DFT results

LiAlC4N4 (space group P-43m) by WC => cell volume per atom 21.3 Å³/atom